According to r2SCAN + SOC, beta-PdZn in P4/mmm, #123 (r2SCAN lattice parameters and atomic positions) has a product ρλ of resistivity and mean free path (constant mean free path, along a) of 14.7 ×10⁻¹⁶ Ω m², a product ρλ of resistivity and mean free path (constant mean free path, along c) of 7.28 ×10⁻¹⁶ Ω m² and a product ρλ of resistivity and mean free path (constant mean free path, from the conductivity's mean over directions) of 11.0 ×10⁻¹⁶ Ω m².
According to DFT (PBEsol), monoclinic (P21/c) Hf0.5Zr0.5O2 with Gd on 6.25% of the cation sites and F on 3.12% of the anion sites (stress-free, one quasi-random Hf15Zr15Gd2O62F2 cell) (remark: not checked against measurements) has a mean optical permittivity of 5.01.
At the RPBE on rescaled rev-vdW-DF2 geometries level, the silicon atom adsorbed on the (111) surface of molybdenum (most favorable site, 1.9 Si atoms nm⁻²) (remark: the same calculation in rev-vdW-DF2 missed its lab check on pure metals) shows an adsorption energy (Si taken from solid Si, negative if exothermic) of -1.58 eV.
At the ωB97M-V/SMD//B3LYP-D4 with no outer waters level, aqueous-phase [Ta(O2)3(H2O)2]− (distorted dodecahedral, singlet, ligand bound by 6 O; ligand, in any protonation state: peroxide) shows a lowest Wiberg bond order from Ta to the ligand's O of 0.64, a highest Wiberg bond order from Ta to the ligand's O of 0.70, a lowest Wiberg bond order from Ta to water of 0.27 and a highest Wiberg bond order from Ta to water of 0.32.
According to r2SCAN+rVV10, polar orthorhombic (Pca21) ZrO2 with La on 12.5% of the cation sites and Ta on 12.5% of the cation sites (stress-free, one quasi-random Zr24La4Ta4O64 cell) (remark: the polar phase is strongly distorted) has a density of 6.559 g/cm³ and an effective polar phonon frequency of 233 cm-1.
According to HSE06-D3(BJ)//r2SCAN+rVV10, an inhibitor layer of (dimethylamino)trimethylsilane (bound by SiMe3(NMe2) + H* → SiC3H9* + C2H7N) on H-terminated Si0.5Ge0.5(100)-(2×1) (one H per dimer atom) (slab cell with a surface area of 1.22 nm²) (remark: r2SCAN+rVV10 missed its lab check on layers' densities and losses; this layer may not form) has a reaction energy per added molecule (from 0 to 0.8 per nm²) of -0.33 eV, a reaction energy per added molecule (from 0.8 to 1.6 per nm²) of -0.38 eV, a reaction energy per added molecule (from 1.6 to 2.4 per nm²) of 0.09 eV and a reaction energy per added molecule (from 2.4 to 3.3 per nm²) of 0.30 eV.
According to HSE06 hybrid DFT, F on O's site in amorphous InGaZnO4 of low density (5.53 g/cm³) (at an O site originally bonded to Zn at 1.98 Å, In at 2.15 Å, In at 2.40 Å, In at 2.40 Å, Fermi level at the conduction band minimum, against ½F2 and ½O2) (remark: a learned potential made the glass; not checked against measurements; one site in one model) has a formation energy (charge +1) of -1.58 eV and a formation energy (charge -1) of -0.27 eV.
At the HSE06 hybrid DFT level, Ge on La's site in cubic La2O3 in Ia-3 (on the 8a site with 6 O neighbours at a mean 2.45 Å) shows a distance from the Ge atom to its nearest neighbour, O (charge +1) of 1.78 Å, a displacement of the Ge atom from the lattice site (charge +1) of 0.68 Å, a distance from the Ge atom to its nearest neighbour, O (charge -1) of 1.96 Å and a displacement of the Ge atom from the lattice site (charge -1) of 0.57 Å.
At the r2SCAN+rVV10 on rev-vdW-DF2 geometries level, an ordered monolayer of the amine C8H19N (R-NH2 → RNH2*, R = octyl) on uncoated TiN(100) substrate (surface density 3.2 molecules per nm², 2 in each cell) (remark: this kind of calculation missed its lab check; such changes were mostly too negative) shows a change in work function on coating of -1.40 eV.
According to ωB97M-V//PBE0-D3(BJ), the gas-phase reaction AlH2I → AlH + HI (remark: this method missed its lab check) has a reaction enthalpy at 298 K of 256.1 kJ/mol.
According to r2SCAN+rVV10 on rev-vdW-DF2 geometries, an ordered monolayer of the carboxylic acid C3H6O2 (R-COOH → RCOO* + H*, R = ethyl, H* on a surface anion) on bare α-Al2O3(0001) (2.56 molecules per nm², 1 per cell) (remark: not checked against measurements) has a reaction energy per molecule (from the uncoated surface and the gas, negative if favourable) of -2.47 eV.
According to r2SCAN+rVV10, Pca2₁ HfO2 with 6.25% Si on the cation sites ((111) layer biaxially strained by +2%, one Hf30Si2O64 quasirandom cell, no configurational averaging) (remark: the polar phase is strongly distorted) has an effective coordination number of Si of 5.0, a mean bond length of Si of 1.784 Å, an effective coordination number of Hf of 6.3, a mean bond length of Hf of 2.116 Å, an effective coordination number of O of 3.0 and a mean bond length of O of 2.079 Å.
According to ωB97M-V/SMD//B3LYP-D4, H3PO4-mediated Si–O bond hydrolysis in Si(OSiH3)F2–OSiH3 (SiO2 cluster model) in water (with 3 extra explicit water molecules and 1 M etchant, via an associative route) (remark: this method missed its lab check; in ωB97M-V/SMD it lies below a neighboring minimum, so is no barrier from that side) has a Gibbs energy of the second transition state relative to the separated reactants (H transfer, 25 °C) of 43.8 kJ/mol, a Gibbs energy of the third transition state relative to the separated reactants (H transfer, 25 °C) of 45.9 kJ/mol and a Gibbs energy of the fourth transition state relative to the separated reactants (Si-O breaks, 25 °C) of 55.7 kJ/mol.
According to r2SCAN meta-GGA, an In atom (bonded to 5 O at 2.06 to 2.19 Å) in amorphous In-Ga-Zn oxide (In:Ga:Zn = 1:3:6) (defect-free, quenched sample 4) (remark: such values missed their lab check, which had only other elements; a learned potential made the glass) has a quadrupole coupling C_Q of ¹¹⁵In of 200 MHz and a field-gradient asymmetry η of 0.89.
According to B2GP-PLYP-D3(BJ)//ωB97X-D3(BJ), the gas-phase dissociation acnac → CH3C(O)CHC(CH3)NCH2 + H (parent molecule: the neutral radical of the 4-methylamino-3-penten-2-onato ligand) (remark: not checked against measurements) has a bond dissociation energy at 0 K of 1.77 eV.
At the PBEsol ΔSCF on r2SCAN+rVV10 geometries level, a Si atom (bonded to 3 C and Cl) of intact adsorbed SiMe3Cl on (-111)-oriented monoclinic HfO2 after surface hydroxylation (2.3 × 10¹⁴ terminal and 2.3 × 10¹⁴ bridging OH groups/cm²) (adsorbate coverage of 0.76 per nm²) (remark: not checked against measurements; at best metastable, as a reacted form is lower) shows a core-level Si 2p3/2 binding-energy shift (relative to Si bonded to 3 C and Cl in gaseous SiMe3Cl) of -0.21 eV.
At the HSE06 hybrid DFT level, a Zr atom (bonded to 7 O at 2.04 to 2.31 Å; 2.9 Å from the defect's centre; 3.1 Å into the amorphous ZrO2 from the interface) at an O vacancy (charge +1; spin moment 1 μB; 1.7 Å into the amorphous ZrO2 from the interface) in a stack of amorphous ZrO2 on an amorphous Al2O3 substrate (remark: one small model of the interface; includes a wider rearrangement of the stack; the carrier is trapped on other atoms nearby) shows an intrinsic-atomic-orbital (IAO) charge of Zr (ground state) of 1.63 e.
According to B2GP-PLYP-D3(BJ)//ωB97X-D3(BJ), the gas-phase dissociation dmbd → CH3C(CH2)C(CH)CH3 + H (parent molecule: 2,3-dimethyl-1,3-butadiene) (remark: not checked against measurements) has a bond dissociation energy at 0 K of 4.72 eV.
At the HSE06 hybrid DFT level, interstitial Au in 4H-SiC in P63mc (net spin 1 μB at charge +2 and 0 μB at charge +1, in a metastable form at charge +1) shows a mass-weighted displacement ΔQ between the charge states (+2/+1) of 1.33 amu^½ Å and a largest displacement of an atom between the charge states (+2/+1) of 0.10 Å.
According to PBEsol on rescaled r2SCAN geometries, one Cl atom captured by the Ti monovacancy in tetragonal TiAl3 in I4/mmm, #139 (Cl with 3 Ti and 9 Al neighbors, one Al leaving its site to form the antisite Al_Ti, incl. vacancy formation, μ_Cl from Cl2(g), μ_Ti from pure Ti) (remark: not checked against measurements) has a solution energy (without zero-point energy) of 2.57 eV and a solution energy (with zero-point energy from r2SCAN) of 2.60 eV.
At the PBEsol ΔSCF on r2SCAN geometries level, C on As's site next to interstitial H in zinc-blende GaAs in F-43m (charge 0, atom: Ga with 1 C at 2.04 Å and 3 As at 2.47 to 2.52 Å, 2.0 Å from the defect) (remark: such values missed their lab check, which had only other elements; one k-point can split like atoms by about 0.3 eV) shows a core-level Ga 2p binding-energy shift (relative to the perfect crystal) of -0.13 eV.
At the LC-ωPBE-D3(BJ)/SMD//B3LYP-D4 level, the cleavage of the Si–Si bond in the Si cluster model Si(SiH3)F2-SiH3 by NH3 in water (with 3 extra explicit water molecules and 1 M etchant, via an associative route) (remark: this method missed its lab check) shows a Gibbs energy barrier at 25 °C (largest rise from the reactants or any minimum reached first, even off the path) of 121.1 kJ/mol and a log10 of the Eyring rate per bond in s⁻¹ (25 °C, 1 mol/L of etchant) of -8.4.
According to ωB97M-V//ωB97X-D3(BJ), the reaction CoCl(NH2)⁺(g) → Co(NH2)⁺(g) + Cl(g) (remark: not checked against measurements; a ground state's spin is unsure) has a dissociation energy at 0 K of 2.50 eV.
According to r2SCAN+rVV10, AlCl3 on Pt(111) with one fcc-hollow O per four surface Pt atoms in a (2×2) arrangement (non-dissociative adsorption, θ = 0.94 nm⁻²) (remark: not checked against measurements) has an adsorption energy (against half a free Al2Cl6 molecule) of -1.38 eV.